[DFT (PBEsol)] ordered In0.5Al0.25Ga0.25Sb (No. 111): energy of mixing from InAlSb2 and InGaSb2 in the P-4m2 structure = 1.360 meV/atom